Simulation summary

[AM05] Na2AlH5 (P4/mmm): heat of formation = -0.1 eV/atom
[GGA-PBEsol] Fe3PtSi4 (R3): heat of formation = -0.6 eV/atom
[WC] MgCdRh8Zn4Ge2 (I4/mmm) (remark: doubtful: it includes the strain energy of another functional's geometry): heat of formation = -0.5 eV/atom
[r2SCAN+rVV10] HfZrPtTe6 (P3m1): heat of formation = -0.8 eV/atom
[PET-MAD-S 1.6 (machine-learned potential)] Pd2Au3AgIn3 (P-62m): heat of formation = -0.2 eV/atom
[rSCAN] lead metatantalate (P-31m) (remark: doubtful: it includes the strain energy of another functional's geometry): heat of formation = -2.8 eV/atom
[GGA-PBEsol] Co3B2 (Imma): heat of formation = -0.1 eV/atom
[r²SCAN] B7As3Sb4 (R3): heat of formation = 0.2 eV/atom
[rVV10] CBrN (R3m): heat of formation = 0.3 eV/atom; vs measured: CBrN (Pmmn): formation enthalpy 33.58 kcal/mol (298 K)
[DFT-LDA] KNa2VO4 (I-42m) (remark: doubtful: it includes the strain energy of another functional's geometry): heat of formation = -2.4 eV/atom
[r2SCAN+D3(BJ)-ATM+SOC] In5Al3P4Sb4 (R3m): heat of formation = -0.3 eV/atom
[GGA-PBEsol] TaW2AlC2 (P63/mmc): heat of formation = -0.2 eV/atom
[PET-OMat-S (machine-learned potential)] Sc3As2Se (P63/mmc): heat of formation = -1.5 eV/atom
[MACE-MPA-0 (machine-learned potential)] Fe5Ni2 (C2/m): heat of formation = 0.0 eV/atom
[r2SCAN+rVV10] Mo4SSe3Te4 (Cm): heat of formation = -0.5 eV/atom
[MACE-MPA-0 (machine-learned potential)] Au5Pd2Zn (I4/mmm): heat of formation = -0.1 eV/atom
[MACE-MPA-0 (machine-learned potential)] Co4Ga3Ge (R3): heat of formation = -0.2 eV/atom
[rSCAN] Mg2CdO3 (P2/m) (remark: doubtful: it includes the strain energy of another functional's geometry): heat of formation = -2.3 eV/atom
[RPA@r2SCAN] NaAlS2 (I-42d): heat of formation = -1.6 eV/atom
[MACE-MPA-0+D3(BJ) (machine-learned potential)] lutetium orthoniobate (I41/amd): heat of formation = -3.2 eV/atom
[r²SCAN] ordered Cd0.625Hg0.375S (P3m1), P3m1-ordered, unlike-pair fraction 12%: heat of formation = -0.6 eV/atom
[HSE] AgAu2Sn4 (R-3m) (remark: doubtful: it includes the strain energy of another functional's geometry): heat of formation = -0.1 eV/atom
[MACE-MPA-0 (machine-learned potential)] AuNi4 (Immm): heat of formation = 0.1 eV/atom
[SevenNet-l3i5+D3(BJ) (machine-learned potential)] Sr2TiPtO6 (I4/m): heat of formation = -2.4 eV/atom
[MACE-MPA-0 (machine-learned potential)] Zn3Ga3Si2TaO14 (P321): heat of formation = -2.2 eV/atom
[GGA-PBEsol] U3Si2B2 (I4/mmm): heat of formation = 0.0 eV/atom
[rMS-RPBEl] Hf3SSe2Te3 (P3m1) (remark: doubtful: it includes the strain energy of another functional's geometry): heat of formation = -1.1 eV/atom
[WC] PbZn5S5Se (P3m1): heat of formation = -0.7 eV/atom
[optB86b-vdW] WAu2 (P6/mmm): heat of formation = 0.5 eV/atom
[RPA@r2SCAN] Ag7Cd (Fm-3m): heat of formation = 0.0 eV/atom
[GGA-PBEsol] KRhSe2 (R-3m): heat of formation = -0.7 eV/atom
[r²SCAN] Sr3MnFeO7 (Cmcm) (remark: not the ground state): heat of formation = -2.6 eV/atom